According to DFT (r2SCAN), P_O in rhombohedral TiBaO3 [R3m, no. 160] has a phosphorus Bader net charge at a total defect charge of +7 of 3.83 e, a phosphorus Bader net charge at a total defect charge of +5 of 2.68 e, a phosphorus Bader net charge at a total defect charge of +3 of 1.15 e and a phosphorus Bader net charge at a total defect charge of -1 of -1.20 e.

According to DFT (r2SCAN), P on O's site in YAG (Y3Al5O12) [Ia-3d] has a phosphorus Bader net charge at a total defect charge of +7 of 3.88 e.

At the r2SCAN+rVV10 level, a neutral P atom on N's site in AlN(0001) covered with H (H on three top atoms in four, 1.00 nm² cell) (remark: charges from the smooth valence density) shows a Bader charge of the P atom (in the fourth atomic layer) of -2.33 e and a Bader charge of the P atom (in the sixth atomic layer) of -2.27 e.